DFT results

crystal	symmetry	theory	remark	result
Pd₉Mg₂Te	P4/mmm, no. 123	DFT-r2SCAN	-	mean Bader charge on magnesium atoms 1.62 e; mean Bader charge on palladium atoms -0.40 e; mean Bader charge on tellurium atoms 0.40 e
Rh₂MnSc	P4/mmm, no. 123	DFT-r2SCAN	metallic, and in good metals electrons carry most of the heat	B/G 2.13; longitudinal wave speed c_L 5.57 km/s; v_t 2.99 km/s; mean sound velocity v_m 3.34 km/s; Debye temperature 402 K; κ_L,min 1.0 W m-1 K-1
Tl2In2TeSe3	Fmm2	r²SCAN+rVV10	-	E_hull 11 meV/atom; atomization energy per atom 3.18 eV per atom; density 7.13 g/cm³; SOC-corrected formation energy -0.569 eV per atom
AgPt₃Pd₂	P4/mmm, no. 123	DFT-r2SCAN	-	R at λ = 450 nm 66 %; R at λ = 550 nm 71 %; R at λ = 633 nm 74 %; R at λ = 650 nm 74 %
WMo2Se6	P-6m2	r²SCAN+rVV10	-	ab-plane effective electron mass 0.66 m0; effective mass of electrons along the crystallographic c axis 0.65 m0
CaNiVO₉P₂	Pnma, no. 62	r²SCAN+U	-	distance between the nearest phosphorus and oxygen atoms 1.51 Å; distance between the nearest vanadium and oxygen atoms 1.68 Å; distance between the nearest nickel and oxygen atoms 2.02 Å; distance between the nearest calcium and oxygen atoms 2.30 Å
CrGaF₃	P-1, no. 2	r²SCAN+U+rVV10	-	2p orbital population per F atom (occupied states) 5.6; VBM-referenced center of mass of the occupied F 2p partial DOS -6.04 eV
Zn₄Au₃AgCa₂	P-4m2, no. 115	DFT-r2SCAN	-	average volume of calcium atoms by Bader partitioning 14.4 Å3; average volume of silver atoms by Bader partitioning 21.1 Å3; average volume of gold atoms by Bader partitioning 27.9 Å3; average volume of zinc atoms by Bader partitioning 16.2 Å3
In2SeS	R3m	r²SCAN+rVV10	-	B/G 1.95; longitudinal wave speed c_L 3.30 km/s; v_t 1.82 km/s; mean sound velocity v_m 2.03 km/s; Debye temperature 208 K; κ_L,min 0.45 W m-1 K-1
Ta₂Sb₅S₁₂	C2/m, no. 12	r²SCAN+rVV10	-	single-crystal elastic constant C46 1.3 GPa
Pd₆WMg	P4/mmm, no. 123	DFT-r2SCAN	-	calculated E_g (with SOC) 0.00 eV
Ga₃NiZr₃	C2/m, no. 12	DFT-r2SCAN	-	R at λ = 450 nm 43 %; R at λ = 550 nm 45 %; R at λ = 633 nm 48 %; R at λ = 650 nm 49 %